Calculated properties

According to DFT (r2SCAN), Pd12Cu6Al [R-3] has a G-modulus of 50 GPa and an elastic modulus (E) of 136 GPa.